{"compound": "BaSr2CaSe3S", "space_group": "Pm", "method": "r2SCAN meta-GGA", "mean distance from Se to its 6 nearest neighbours [Å]": 3.135, "mean distance from S to its 6 nearest neighbours [Å]": 3.089}
{"compound": "SnPbSeTe", "space_group": "P2_1/m", "method": "HSE06 hybrid DFT", "mean distance from Se to its 6 nearest neighbours [Å]": 3.069}
{"compound": "ScYNa2SeS3", "space_group": "Pm", "method": "r2SCAN meta-GGA", "mean distance from Se to its 6 nearest neighbours [Å]": 2.849, "mean distance from S to its 6 nearest neighbours [Å]": 2.801}
{"compound": "ordered SrSe0.2S0.6Te0.2", "space_group": "Cm", "method": "r2SCAN meta-GGA", "mean distance from Se to its 6 nearest neighbours [Å]": 3.132, "mean distance from S to its 6 nearest neighbours [Å]": 3.083}
{"compound": "ScYLi2Se3S", "space_group": "Pm", "method": "r2SCAN meta-GGA", "mean distance from Se to its 6 nearest neighbours [Å]": 2.778, "mean distance from S to its 6 nearest neighbours [Å]": 2.750}
{"compound": "ordered Pb2SnSe0.5S0.5Te2", "space_group": "C2", "method": "HSE06 hybrid DFT", "mean distance from Se to its 6 nearest neighbours [Å]": 3.116, "mean distance from S to its 6 nearest neighbours [Å]": 3.047}
{"compound": "La3Sr3P3Te2Se", "space_group": "Cm", "method": "r2SCAN meta-GGA", "mean distance from Se to its 6 nearest neighbours [Å]": 3.219, "mean distance from Te to its 6 nearest neighbours [Å]": 3.297}
{"compound": "MgPb4Se2S3", "space_group": "Imm2", "method": "DFT (PBEsol)", "mean distance from Se to its 6 nearest neighbours [Å]": 2.977}
{"compound": "ordered Pb2CdSe0.5S1.5Te", "space_group": "Cm", "method": "r2SCAN meta-GGA", "mean distance from Se to its 6 nearest neighbours [Å]": 3.057, "mean distance from S to its 6 nearest neighbours [Å]": 2.947}
{"compound": "AcSr2NaSe4", "space_group": "P2/m", "method": "HSE06 hybrid DFT", "mean distance from Se to its 6 nearest neighbours [Å]": 3.130}
{"compound": "ordered In3Se0.5S1.5", "space_group": "Pm", "method": "r2SCAN meta-GGA", "mean distance from Se to its 6 nearest neighbours [Å]": 2.970, "mean distance from S to its 6 nearest neighbours [Å]": 2.902}
{"compound": "Y6Ge3SeS2", "space_group": "C2/m", "method": "r2SCAN meta-GGA", "mean distance from Se to its 6 nearest neighbours [Å]": 2.950, "mean distance from S to its 6 nearest neighbours [Å]": 2.906}
{"compound": "ordered HfTe0.25Se0.75", "space_group": "C2", "method": "r2SCAN meta-GGA", "mean distance from Se to its 6 nearest neighbours [Å]": 2.747, "mean distance from Te to its 6 nearest neighbours [Å]": 2.804}
{"compound": "Ca4Sr2TeSeS4", "space_group": "C2", "method": "r2SCAN meta-GGA", "mean distance from Se to its 6 nearest neighbours [Å]": 3.006, "mean distance from S to its 6 nearest neighbours [Å]": 2.956}
{"compound": "SnCaBa2Se4", "space_group": "P2/m", "method": "r2SCAN meta-GGA", "mean distance from Se to its 6 nearest neighbours [Å]": 3.167}
{"compound": "BaSr2CaSe4", "space_group": "P2/m", "method": "r2SCAN meta-GGA", "mean distance from Se to its 6 nearest neighbours [Å]": 3.150}
{"compound": "Sr2Ca4TeSe5", "space_group": "C2", "method": "r2SCAN meta-GGA", "mean distance from Se to its 6 nearest neighbours [Å]": 3.048}
{"compound": "In3SeS", "space_group": "P2/m", "method": "r2SCAN meta-GGA", "mean distance from Se to its 6 nearest neighbours [Å]": 2.958, "mean distance from S to its 6 nearest neighbours [Å]": 2.915}
{"compound": "SnThK2SeS3", "space_group": "Pm", "method": "r2SCAN meta-GGA", "mean distance from Se to its 6 nearest neighbours [Å]": 3.116, "mean distance from S to its 6 nearest neighbours [Å]": 3.076}
{"compound": "ordered YScSe0.5S1.5", "space_group": "Pm", "method": "r2SCAN meta-GGA", "mean distance from Se to its 6 nearest neighbours [Å]": 2.736, "mean distance from S to its 6 nearest neighbours [Å]": 2.738}
{"compound": "Tl3Ag3TeSe5", "space_group": "Cm", "method": "r2SCAN meta-GGA", "mean distance from Se to its 6 nearest neighbours [Å]": 2.879, "mean distance from Te to its 6 nearest neighbours [Å]": 2.985}
{"compound": "Bi4Te4SeS", "space_group": "P2/m", "method": "r²SCAN+D3(BJ)", "mean distance from Se to its 6 nearest neighbours [Å]": 3.073, "mean distance from S to its 6 nearest neighbours [Å]": 3.028}
{"compound": "Ca4Sr2TeSe4S", "space_group": "C2", "method": "r2SCAN meta-GGA", "mean distance from Se to its 6 nearest neighbours [Å]": 3.040, "mean distance from S to its 6 nearest neighbours [Å]": 2.973}
{"compound": "Tl2LaAcSeS3", "space_group": "Pm", "method": "HSE06 hybrid DFT", "mean distance from Se to its 6 nearest neighbours [Å]": 3.178, "mean distance from S to its 6 nearest neighbours [Å]": 3.162}